DFT results

crystal & space group & system & functional & remark & result \\
\hline
orthorhombic nickel germanide & Pnma, no. 62 & (010) surface plane, slab thickness = 7.0 Å & DFT (LDA) & - & surface energy per unit area 1.90 J/m2 \\
Hf1 Se1 Te1 & - & Bi$_{\mathrm{Te}}$ in a sheet, substitution level 1/12 & DFT (PBEsol) & doubtful & substitution energy 1.57 eV \\
Li1 O2 Sb1 & P4mm, no. 99 & - & rev-vdW-DF2 & - & calculated smallest valence-to-conduction band gap at the same k-point 1.768 eV \\
ordered Hf$_{0.25}$Zr$_{0.75}$SeTe & - & nanosheet & hybrid DFT (HSE06) & - & EA 4.82 eV \\
C1 N2 Ti2 Zr1 & P3m1, no. 156 & - & PET-OMat-S (machine-learned potential) & - & lowest optical phonon frequency at Γ (imaginary shown as negative) 146.1 1/cm \\
As1 Au1 Ga1 P1 & R3m, no. 160 & (11-20) surface plane, slab thickness = 7.8 Å & DFT (PBEsol) & doubtful: it includes the strain energy of another functional's geometry & surface energy per unit area 0.45 J/m2 \\
rhodium metal & - & (111)-oriented slab, ~11 Å thick, outermost Rh replaced by Co & DFT (PBE) & - & calculated energy band gap 0.00 eV \\
ordered SrIn$_{0.5}$Al$_{3.5}$ & C2, no. 5 & - & DFT (r2SCAN) & - & calculated energy gap between occupied and unoccupied states 0.000 eV \\
ordered Si$_{0.5}$Ge$_{0.5}$ & Cm, no. 8 & (11-20) biaxial strain ε = -2% (a {110} plane of the underlying cubic structure) & GFN1-xTB (tight binding) & - & calculated energy gap between occupied and unoccupied states 0.000 eV \\
ordered Ge$_{0.25}$Sn$_{0.25}$Si$_{0.5}$O$_{2}$ & Pmmm, no. 47 & - & PW91 & doubtful: it includes the strain energy of another functional's geometry & E$_{mix}$ (ref. GeSi$_{3}$O$_{8}$ and GeSn$_{3}$O$_{8}$, both Pmmm) 111.5 meV per atom \\
Co1 Ni1 Pd2 & Cmmm, no. 65 & - & EAM (force field) & - & cell volume per atom 13.2 A^3/atom \\
Ge1 Pd1 Pt3 Si3 & Pm, no. 6 & - & rev-vdW-DF2 & - & electronic DOS in a window of about ±0.4 eV centered on the Fermi energy 0.252 states/eV per atom \\